formula  space group  system  functional  remark  result
Pb2NbSnO6 (lead niobium tin oxide)  P4/mmm  -  r²SCAN  -  E_f -1.84 eV per atom
K2HF  P4/mmm  -  r²SCAN  without LO-TO splitting  highest phonon wavenumber at q = 0 (without LO–TO splitting) 672 cm^-1
Ti4Co5Pt intermetallic  P4/mmm  +2% isotropic strain within the (001) plane  GGA-PBE  -  calculated energy gap 0.00 eV
Sr2HfRuO6 (strontium hafnium ruthenium oxide)  P4/mmm  -  GGA-PBE  -  net magnetic moment μ 0.00 μ_B/atom
HfZrTaSe6 (hafnium zirconium tantalum selenide)  -  nanosheet  GGA-PBE  -  density of states within about 0.2 eV of the Fermi energy 0.305 states/eV per atom
LaCu2InO4  C2/m  -1% biaxial strain in the (001) plane  SevenNet-0 (machine-learned potential)  -  E_strain 1.252 meV/atom; mean in-plane stress (negative in compression) -1.229 GPa
Ga4Te2SeS  -  nanosheet  GGA-PBEsol  -  unit-cell parameter a 3.864 Å; b lattice parameter 6.641 Å; ⟨dNN⟩ 2.457 Å; height difference Δz between the highest and lowest atoms 5.168 Å; distance from tellurium to the closest atom in its first coordination shell 2.626 Å; longest Te bond length in the first coordination shell 2.664 Å
NbCrSi (niobium chromium silicide)  P-62m  -  TPSS  -  density of states within about 0.2 eV of the Fermi energy 0.529 states/eV per atom